Task: estimate the HSE06 ΔSCF on r2SCAN geometries result for an O atom (neighbours Ga at 1.87 Å (which has 4 O), Ga at 2.03 Å (4 O), In at 2.21 Å (5 O), In at 2.28 Å (5 O); 2.63 Å from the defect) at interstitial H (charge -1; as H on metal; nearest metals Ga at 1.6 Å, In at 2.6 Å, Zn at 2.7 Å, In at 3.4 Å and Ga at 3.6 Å) in InGaZnO₄ in a low-density amorphous state at 4.75 g/cm³ (remark: not checked against measurements; a learned potential made the glass; usually not the lowest form at this charge; without the cell's charged background, about 0.2 eV higher per unit of positive charge).
Answer: O 1s core-level shift (CLS) from the mean O binding energy in the pristine film 0.34 eV